At the PET-MAD-S 1.6 (machine-learned potential) level, TaNbN2 in Pmm2 shows an energy difference ΔE with respect to the P-6m2 arrangement having 25% dissimilar-atom pairs of -1.536 meV/atom.